Simulation summary

Compound	Space group	Theory	Rigidity modulus [GPa]	Young's modulus E [GPa]
Ag₃PSe₄	Pmn2₁	r2SCAN meta-GGA	13	34
Al₂Pd₂Ce	P4/nmm	r2SCAN meta-GGA	18	50